First-principles data

With DFT (LDA), we obtain for SnC [#187] (remark: without LO-TO splitting) a highest optical phonon frequency at Γ of 740 1/cm.